DFT results

When shandite-type Tl2Pd3S2 (r2SCAN structure) is calculated with DFT (PBEsol), the ballistic conductance per area (across the (0001) plane) is 0.338 ×10¹⁵ S/m², the ballistic conductance per area (across the (10-10) plane) is 0.313 ×10¹⁵ S/m², the ballistic conductance per area (across the (11-20) plane) is 0.316 ×10¹⁵ S/m² and the ballistic conductance per area (across the (10-11) plane) is 0.308 ×10¹⁵ S/m².